Within RPA@r2SCAN, In2SrAs2 [R-3m, no. 166] is found to have a formation energy of -0.7 eV atom⁻¹.

Within MACE-MPA-0 (machine-learned potential), BeZnO2 [I-42d] is found to have a shear modulus (VRH average) of 76.98 GPa, an isotropic Young's modulus in the Voigt–Reuss–Hill (VRH) scheme of 198.1 GPa, an elastic constant C11 of 232.5 GPa, an elastic constant C12 of 126.7 GPa, an elastic constant C13 of 124.5 GPa and an elastic constant C33 of 186.3 GPa.